PBE+D3 gives Ga2B4N5As [P3m1] a density of states within about 0.4 eV of the Fermi level of 0.183 states/eV per atom.
DFT (PBE) predicts that AgCuNiSn [F$\bar{4}$3m] has a lattice constant a of 6.298 Å, a density of 9.274 g/cm³ and a mean distance to the nearest neighbour of 2.727 Å.
PBE+D3(BJ) gives W4S5Se3 [P3m1] (-3% biaxial strain in the (0001) plane) a strain normal to the (0001) plane of 1.065 %.
DFT (PBEsol) gives SnGeO$_4$ [Cmmm] (external pressure of 2.5 GPa) a lattice constant a of 6.428 Å, a lattice constant b of 6.528 Å, a lattice constant c of 3.047 Å, a density of 6.632 g/cm³, a mean distance to the nearest neighbour of 1.924 Å and a shortest distance from Ge to its first shell of neighbours of 1.881 Å.